Calculated properties

Crystal, Space group, Method, Mean atomic volume [Å3/atom]
Al1 In1 Se3, P63/mmc, SevenNet-l3i5 (machine-learned potential), 25